Fe4Ti2O9 (P1)
functional: r²SCAN
E_f: -2.26 eV atom⁻¹